Q: What does HSE06@PBE give for the (110) surface of chalcopyrite MgSnAs2 [I-42d] (8.7 Å film)?
A: The EA is 4.09 eV.

Task: estimate the MACE-MPA-0 (machine-learned potential) result for ScInGa4Al2N8 [I-4m2].
Answer: formation enthalpy -0.76 eV per atom

Task: estimate the HSE06 result for MnZn5Se6 [Pmm2, no. 25].
Answer: calculated largest spacing between adjacent energy levels near the Fermi level 1.928 eV, calculated E_gap (HOMO-LUMO) 1.928 eV and largest local magnetic moment (spin contribution) 4.466 Bohr magnetons

Q: What does r²SCAN+D4 give for a two-dimensional crystal of In6Se3Te2S [Cm, no. 8] (1 monolayer) (remark: doubtful)?
A: The EA is 3.98 eV.

Q: What does r²SCAN+D3(BJ) give for a sheet of YBr [P-3m1] (2 layers)?
A: The electronic DOS in a window of about ±0.2 eV centered on the Fermi energy is 1.382 states/eV per atom.

Q: What does PBE give for the (001) face of rocksalt GdN (slab thickness = 10.0 Å)?
A: The work function φ is 2.64 eV.

Q: What does PBEsol give for PbSn [Cm, no. 8]?
A: The volume per atom is 38.1 A^3/atom.

Task: estimate the HSE06@PBE result for the (001) face of black ZnP2 (slab thickness = 7.4 Å) (remark: doubtful: the step to a band edge, which was taken from another method's bands, may not hold here).
Answer: calculated minimum direct band gap 0.658 eV
Experimentally, bulk ZnP2 (black modification (type 2), P21/c) has a band gap of 1.6 eV (single crystal, 2 K, from D exciton series, E perpendicular to c).

Q: What does PBE give for Cu_Ag (site 4 of 4) in Ag6AlSn [Pmm2, no. 25] (substituted fraction x = 1/24)?
A: The electronic DOS in a window of about ±0.4 eV centered on the Fermi energy is 0.291 states/eV per atom.

Q: What does LAK give for ordered In2Sn0.5Ge0.5SiO7 [Cm, no. 8] (remark: doubtful)?
A: The harmonic average of the effective mass of holes over crystal directions is 2.463 m0.

Q: What does r²SCAN give for neutral V_Y in LaYAl2O6 [R32, no. 155] (40 atoms per supercell, pure elements as reference)?
A: The formation enthalpy is 13.10 eV.

Q: What does LDA give for the (010) face of Sb2Te3 [Immm, no. 71] (slab thickness = 6.2 Å) (remark: doubtful)?
A: The electronic DOS in a window of about ±0.2 eV centered on the Fermi energy is 0.435 states/eV per atom.